Simulation summary

DFT-r2SCAN run on Zr36O37 (zirconium oxide) (No. 38), (100) surface finished: surface energy σ = 1.70 J m-2
r²SCAN+rVV10 run on Cd2SiAs2Br2(102) (No. 122) finished: surface energy σ = 0.51 J m-2
r²SCAN+rVV10 run on pyrite-type SnN2(210) finished: surface energy σ = 2.08 J m-2
DFT-r2SCAN run on NaMgAlB26C6N20(0001) (No. 143) finished: surface energy σ = 0.12 J m-2
DFT-r2SCAN run on intermetallic AuIn(210) (No. 225) finished: surface energy σ = 0.61 J m-2
DFT-r2SCAN run on Hf4Ge2N3(01-15) (No. 164) finished: surface energy σ = 1.28 J m-2
DFT-PBEsol run on YHf6N9 (yttrium hafnium nitride) (No. 148), (0001) surface (remark: may be polar) finished: surface energy σ = 1.89 J m-2
DFT-r2SCAN run on Ca3Ge2 (calcium germanide) (No. 148), (0001) surface finished: surface energy σ = 0.73 J m-2
DFT-r2SCAN run on Zn8Ga4TaSb3N16(11-1) (No. 1) (remark: may be polar) finished: surface energy σ = 1.38 J m-2
DFT-r2SCAN run on Ag5Cu2I8 (silver copper iodide) (No. 111), (100) surface finished: surface energy σ = 0.13 J m-2
r²SCAN+U run on Li3MoO4 (lithium molybdenum oxide) (No. 121), (100) surface finished: surface energy σ = 0.81 J m-2
DFT-r2SCAN run on NaSn2I5 (sodium tin iodide) (No. 63), (001) surface finished: surface energy σ = 0.08 J m-2
DFT-r2SCAN run on ZrZnSi (Pnma), (210) surface finished: surface energy σ = 1.47 J m-2
DFT-r2SCAN run on Li2Ti7N8 (lithium titanium nitride) (No. 164), (0001) surface finished: surface energy σ = 0.25 J m-2
r²SCAN+rVV10 run on trigonal selenium(02-21) (No. 152) finished: surface energy σ = 0.24 J m-2; vs lab value: Se (P3121): mean surface energy = 0.291 J/m² (sessile drop)
DFT-r2SCAN run on Y3As5O12(321) (No. 217) (remark: may be polar) finished: surface energy σ = 0.78 J m-2
DFT-r2SCAN run on Ni2SiP5(011) (No. 12), no spin finished: surface energy σ = 1.02 J m-2
DFT-r2SCAN run on Sr2TiGeO6 (P4/mmm), (211) surface finished: surface energy σ = 1.29 J m-2
DFT-r2SCAN run on RbTiO3 (C2/m), (20-1) surface (remark: may be polar) finished: surface energy σ = 0.69 J m-2
DFT-r2SCAN run on Re3B4 (P63/mmc), (10-11) surface finished: surface energy σ = 3.22 J m-2
DFT-r2SCAN run on Tl3Sc5O12 (thallium scandium oxide) (No. 146), (0001) surface finished: surface energy σ = 0.88 J m-2
DFT-r2SCAN run on ordered Hf0.5Zr0.5O2(001) (No. 119) finished: surface energy σ = 1.35 J m-2
DFT-r2SCAN run on KTbS2 (R-3m), (0001) surface finished: surface energy σ = 0.58 J m-2
DFT-r2SCAN run on intermetallic LiPt2Al(101) (No. 123) finished: surface energy σ = 1.74 J m-2
DFT-r2SCAN run on CaScGaSiO6(22-1) (No. 14) (remark: perhaps lowered by a distortion) finished: surface energy σ = 1.14 J m-2
DFT-r2SCAN run on Mg17Zn5Ga2Se24 (Pm), (310) surface finished: surface energy σ = 0.47 J m-2
DFT-r2SCAN run on Fe3GaGe2 (iron gallium germanide) (No. 191), (0001) surface finished: surface energy σ = 1.55 J m-2
r²SCAN+D4 run on V6MoSe14 (Cm), (001) surface finished: surface energy σ = 0.16 J m-2
DFT-PBEsol run on La3Mg3Ni2Zn (P-62m), (20-21) surface, no spin finished: surface energy σ = 0.98 J m-2
DFT-r2SCAN run on Lu3CuGeS7(10-12) (No. 173) finished: surface energy σ = 0.75 J m-2
DFT-r2SCAN run on TaAlSi (tantalum aluminum silicide) (No. 43), (113) surface finished: surface energy σ = 2.16 J m-2
DFT-r2SCAN run on NaAg2MgZnGa3S8(101) (No. 3) finished: surface energy σ = 0.51 J m-2